Computed values

1. WAl3 (space group Pmm2), neutral W-on-Al antisite (site 2 of 3), 32-atom cell, W-rich: PET-MAD-S 1.6 (machine-learned potential) defect formation enthalpy ΔH_f 0.16 eV
2. BaPt3 (space group C2/m), neutral Pt vacancy (site 3 of 3), 36-atom cell, Pt-rich: MACE-MPA-0 (machine-learned potential) defect formation enthalpy ΔH_f 1.53 eV